PBEsol predicts that tantalum arsenide (I41md, No. 109) has a lowest optical-branch frequency at the BZ center (negative for an imaginary mode) of 125.2 cm^-1.
r2SCAN predicts that germanium carbide (Pm, No. 6) (uniaxial strain ∥ [100]: +2%, transverse dimensions constant) has an average DOS within approximately ±0.4 eV of the Fermi level of 0.210 states/eV per atom, a total energy per atom referenced to zero strain of 3.397 meV per atom and a longitudinal stress in uniaxial tension (+) or compression (−) of 4.460 GPa.
PBE+D3(BJ) predicts that CdI2-type platinum diselenide (biaxial ε∥ = -1.5%, (0001) plane) has an average DOS within approximately ±0.2 eV of the Fermi level of 0.243 states/eV per atom, a total energy per atom referenced to zero strain of 5.415 meV per atom and an average in-plane stress (tensile positive) of -2.933 GPa.
revPBE gives Fe3Co2Mn (P-3m1, No. 164) (biaxial ε∥ = +1.5%, (0001) plane) a computed Eg of 0.00 eV.
MACE-MPA-0 (machine-learned potential) gives copper cobaltite (R3m, No. 160) (uniaxial strain ∥ [0001]: +3%, transverse dimensions constant) a total energy per atom referenced to zero strain of 6.516 meV per atom and a longitudinal stress in uniaxial tension (+) or compression (−) of 6.900 GPa.
r2SCAN predicts that bcc tantalum metal has an average DOS within approximately ±0.2 eV of the Fermi level of 1.254 states/eV per atom and a ⟨vF⟩ of 6.184 10⁵ m/s.
PBE+D3(BJ) predicts that Mo3SnS8 (Imm2, No. 44) (biaxial ε∥ = +2.25%, (010) plane) has an atomic volume of 19.2 Å^3/atom.
GFN1-xTB (tight binding) predicts that moissanite-6H (silicon carbide) (relaxed from P63mc) has a total energy with respect to the P3m1 structure of -2.83 meV per atom.
RPBE+D3 gives beta-tin(IV) nitride a computed Eg of 0.00 eV. Experiment gives Sn3N4 (γ, spinel, Fd-3m) a band gap of 1.55 eV.
PBEsol gives LiPd (P-6m2, No. 187) an E_f of -0.40 eV/atom.
PBE gives sodium disulfide (Pm-3m, No. 221) an average DOS within approximately ±0.2 eV of the Fermi level of 0.891 states/eV per atom and a ⟨vF⟩ of 4.994 10⁵ m/s.
PET-OMat-S (machine-learned potential) gives Ir2Pt2GeSi (P3m1) a bulk modulus B0 of 187 GPa.
PBEsol predicts that InAlN2 (P-4m2, No. 115) has a θD from elastic constants of 537.3 K.
PBEsol gives cubic Laves phase LaAl2 (Fd-3m) an E_f of -0.51 eV/atom. In experiments on it, the formation enthalpy is -151 kJ/mol (cubic, 298 K).
PBEsol predicts that Pt3Zn3Ge2 (Pm, No. 6) (biaxial ε∥ = -2.4%, (001) plane) has an a-axis length of 5.314 Å, a unit-cell edge length b of 3.874 Å, a cell parameter along the c axis of 6.010 Å, a ρ of 12.44 g/cm^3, a mean nearest-neighbour (NN) spacing of 2.523 Å and a shortest Ge–neighbor distance in the first coordination shell of 2.492 Å.
SevenNet-0 (machine-learned potential) gives CrZn2Te3 (Imm2) (at 3 GPa) an atomic volume of 28.1 Å^3/atom.